bare Si(100), with buckled dimers (p(2×2)), one impact of a neutral 5 eV H atom, incident along the normal, on a line that passes 1.79 Å from Si at the top and 0.84 Å from Si 1.4 Å below the top, slab at 0 K / r2SCAN molecular dynamics (remark: one trajectory, not a mean) / closest approach d_min of the incident particle to any H atom: 1.43 Å / closest approach d_min of the incident particle to any Si atom: 1.02 Å